Simulation summary

BiN9 [P-1], C substituting for N (site 1 of 9), 1 in 36 / mBEEF (remark: doubtful: it includes the strain energy of another functional's geometry) / ΔE_sub: 1.96 eV